DFT results

Formula	Case	Method	Remark	Initial-state O 1s core-level binding energy shift relative to the O average in the defect-free film [eV]	O 1s binding energy shift without final-state effects, relative to the same atom in the absence of the defect [eV]
low-density a-InGaZnO4 model with ρ = 5.24 g·cm⁻³	O atom (bonded to 2 Ga and 1 Zn; 3.62 Å from the defect) at an O vacancy holding one H (charge +1; as H on metal; the missing O was bonded to 1 Ga and 2 Zn; nearest metals Ga at 1.9 Å, Zn at 2.1 Å, Zn at 2.2 Å, Zn at 3.0 Å and Ga at 3.0 Å)	r2SCAN	not checked against measurements; a learned potential made the glass; includes a lasting rearrangement of the glass; without the cell's charged background, about 0.2 eV higher per unit of positive charge; with the core hole its sign may differ	-0.11	-0.30